DFT results

iridium [Fm-3m], (111) cleavage through a layer of substitutional Ca on Ir sites, 1 Ca per 4 primitive in-plane unit cells (planar density 3.91 × 10¹⁴ cm⁻²), electrically neutral cell, fracture plane between layers initially 2.22 Å apart
functional: RPBE on rescaled r2SCAN geometries
remark: not checked against measurements
change in the rigid work of separation per Ca atom (from the pure crystal's): -0.56 eV
peak traction (in rigid separation, estimated at r2SCAN's peak opening): 32.0 GPa
relative change in the peak traction (from the pure crystal's, estimated at r2SCAN's peak opening): -14.4 %